Compound, Space group, System, Method, Result
potassium chromium disulfide(10-10) surface, P-3m1, 12.4 Å thick, DFT (PBEsol), magnetic moment per atom 0.75 μB per atom
Hg₂S₃SeZn₂, Pm, "neutral sulfur vacancy defect (VS) (site 2 of 3), simulation box of 32 atoms", GW (G0W0 from r2SCAN), calculated largest eigenvalue gap in the neighborhood of the Fermi level 1.496 eV; calculated highest occupied to lowest unoccupied eigenvalue gap 1.496 eV
Al₂As₂GaP(001) surface, Immm, 22.7 Å thick, DFT (PBEsol), electronic DOS in a window of about ±0.2 eV centered on the Fermi energy 0.393 states/eV per atom
TaS2, R-3m, "F substituting for S (site 1 of 2), 1 in 16", rVV10, electronic DOS in a window of about ±0.4 eV centered on the Fermi energy 0.491 states/eV per atom